Computed values

- SrSi(BO3)2 in R-3, No. 148: DFT (r2SCAN) mean phonon frequency (Sr) 132 cm-1, mean phonon frequency (Si) 494 cm-1, mean phonon frequency (B) 919 cm-1, mean phonon frequency (O) 553 cm-1